First-principles data

Hf2ZrGeSe8 in Cmmm; LDA (remark: doubtful: it includes the strain energy of another functional's geometry); ΔHf: -0.89 eV atom⁻¹
Cu2Te2Se in C2/m; PBEsol; ΔHf: 0.00 eV atom⁻¹